## amorphous InGaO_x (In/Ga = 1/5), O atom (bonded to 3 Ga at 1.87 to 1.93 Å), defect-free quenched configuration #8
r²SCAN with semicore states results
remark: such values missed their lab check; a learned potential made the glass
¹⁷O C_Q: 7.30 MHz

## amorphous Ga-Zn oxide (Ga:Zn = 2:1), O atom (bonded to 3 Ga and 1 Zn; to 2 Ga and 1 Zn without the defect; 2.80 Å from the defect) at interstitial H (charge -1; as a hydroxyl; nearest metals Ga at 2.4 Å, Ga at 2.6 Å, Ga at 2.9 Å, Zn at 3.0 Å and Ga at 3.1 Å)
DFT (r2SCAN) results
remark: such values missed their lab check; a learned potential made the glass; metals trap two of the electrons
¹⁷O C_Q: 2.26 MHz
asymmetry η$_Q$ of the quadrupole coupling tensor: 0.29